Calculated properties

formula  space group  system  functional  remark  net magnetization [μB per atom]
intermetallic CoAuIn  P3m1  (11-20)-oriented surface, 4.4 Å thick film  PBEsol+SOC  -  0.52
Hf2Mn3Ga  P63/mmc  (10-10) surface, 4.2 Å film  HSEsol  -  1.74
intermetallic Nb2Co3Cu  Ama2  (0 1 0)-oriented surface, 8.2 Å thick film  HSE06  -  0.99
intermetallic CoPt3Ni2  C2/m  -  HSE06  -  0.90
silver chromium telluride (AgCrTe2)  R-3m  -  HSE06  -  0.75
intermetallic Ru5Ni3  P3m1  (11-20)-oriented surface, 4.0 Å thick film  HSE06  -  0.79
Hf3VSe6Te2  Pm  freestanding sheet, N = 2 layers  rVV10  -  0.11
intermetallic ScHfCuGa  F-43m  (1 1 0)-oriented surface, 6.9 Å thick film  HSE06  -  0.24
Co6BSn2  Fm-3m  -  BEEF-vdW  -  0.35
cesium chromium telluride (CsCrTe2)  R-3m  -  r2SCAN  -  0.75
intermetallic FeCo6Ni2  Immm  (1 1 0)-oriented surface, 9.3 Å thick film  LDA  -  1.57
beta-RbCrCl3  C2/m  (1 0 0)-oriented surface, 18.0 Å thick film  SOGGA  not the ground state  0.80
Fe2P2O7  C2/m  (010) surface, 8.0 Å film  optPBE-vdW  -  0.73
intermetallic RhCo2Ni2Al5  P4/mmm  (1 0 1)-oriented surface, 8.4 Å thick film  r2SCAN  -  0.21
intermetallic MnNi5  -  (10-10) slab, ~7 Å thick ({11-20} of the parent hexagonal lattice), outermost Ni replaced by Pt  PBEsol  -  0.90
Mn2GeI6  P-31m  -  HSE06  not the ground state  1.11
HoH2O2Cl  P21/m  -  mBEEF  -  0.67
Ba2CoB2O6  C2/m  (100) surface, 12.5 Å film  HSE06  not the ground state  0.27
Eu2PI  R-3m  (11-20)-oriented surface, 4.3 Å thick film  PBEsol  -  3.50
cesium copper fluoride (CsCuF3)  P4/mbm  (1 0 0)-oriented surface, 12.9 Å thick film  r2SCAN  doubtful  0.20
intermetallic CoAu8  I4/mmm  -  PBEsol  not the ground state  0.19
intermetallic Fe4Pt3Pd2  C2/m  (0 0 1)-oriented surface, 23.0 Å thick film  r²SCAN+rVV10  -  1.65
intermetallic CoNiCu2  P-6m2  -  HSE06  doubtful: the cells may be in different spin or electronic states, so their differences needn't come from the stated change  0.58
manganese cobalt germanide (Mn6Co5Ge)  Cmmm  -  optPBE-vdW  -  2.05